Simulation summary

DFT (r2SCAN) run on aluminum vanadium oxide (AlVO4) in C2/m, monoclinic, at 600 K finished: a-axis lattice thermal conductivity of a single 100 nm grain = 4.8 W/m·K, lattice thermal conductivity κL of an individual 100 nm crystallite along the b axis = 7.4 W/m·K, intragrain lattice thermal conductivity along c for a grain size of 100 nm = 3.8 W/m·K